Computed values

At the RPBE level, ZnBe$_3$SSe$_3$ [R3m] shows a ΔH$_f$ of -0.68 eV per atom.
According to PBE, ordered Sc$_{0.25}$Ga$_{0.5}$Al$_{0.25}$N [P$\bar{4}$2m] has a length of lattice vector a of 4.622 Å and a lattice parameter c of 4.557 Å.
At the PBE+D3(BJ) level, the (11-20) surface of MgZnSe2 [P3m1] (8.3 Å film) (remark: doubtful: it includes the strain energy of another functional's geometry) shows an E$_{surf}$ of 0.58 J m⁻².
At the PBE level, a (010)-oriented surface of GaIn$_2$P$_2$As [Imm2] (4.2 Å film) shows a valence band maximum below the vacuum level of 5.04 eV.
According to LDA, the (11-20) surface of Ge3Si [R3m] (4.0 Å film, hydrogen-capped) has a valence band maximum below the vacuum level of 5.06 eV.
According to PBE+D3(BJ), a (11$\bar{2}$0)-oriented surface of Cd$_2$AsCl [P3m1] (4.5 Å film) has an electron affinity (EA) of 3.59 eV.
At the PBEsol level, TaCr4NbC6 [Pmmm] shows a V/N of 9.3 Å^3/atom.
At the LDA level, a (110)-oriented surface of monoclinic sodium hydroxide (9.4 Å film) shows an electron affinity (EA) of 1.70 eV.